{"formula": "rearranged NH2/NH-terminated amorphous Si3N4 after replacement of 2.6 NH2/nm² with Br", "case": "1.16 nm² cell", "xc": "RPBE//r2SCAN+rVV10", "remark": "one patch of a glass that a learned potential made", "vacuum level offset between the modified and unmodified surfaces (modified minus unmodified), referenced to the bulk-like region of the slab [eV]": 0.91}
{"formula": "Si0.5Ge0.5(100)-(2×1), one H per dimer atom, with 4.9 HF nm⁻² adsorbed", "case": "1.23 nm² cell", "xc": "r2SCAN+rVV10", "remark": "a rebuilt layer, which a real surface needn't reach; one random arrangement of the alloy; this method missed its lab check on level shifts", "vacuum level offset between the modified and unmodified surfaces (modified minus unmodified), referenced to the bulk-like region of the slab [eV]": 0.46}
{"formula": "wurtzite-phase ZnO(0001), hydroxylated at 5.6 bridging OH per nm², with a subsequently adsorbed load of 1.8 HF per nm²", "case": "1.08 nm² cell", "xc": "r2SCAN+rVV10", "remark": "a rebuilt layer, which a real surface needn't reach; the polar slab has an unscreened field", "vacuum level offset between the modified and unmodified surfaces (modified minus unmodified), referenced to the bulk-like region of the slab [eV]": 1.19}
{"formula": "Si(100)-(2×1), with one H on each dimer atom, after replacing 3.4 H per nm² by Cl", "case": "1.18 nm² cell", "xc": "RPBE//r2SCAN+rVV10", "remark": "r2SCAN+rVV10 missed its lab check on level shifts", "vacuum level offset between the modified and unmodified surfaces (modified minus unmodified), referenced to the bulk-like region of the slab [eV]": 0.66}
{"formula": "amorphous HfO2 with 6.7 OH per nm², after replacing 5.0 OH per nm² by F", "case": "1.20 nm² cell", "xc": "rev-vdW-DF2//r2SCAN+rVV10", "remark": "a rebuilt layer, which a real surface needn't reach; one patch of a glass that a learned potential made", "vacuum level offset between the modified and unmodified surfaces (modified minus unmodified), referenced to the bulk-like region of the slab [eV]": 1.36}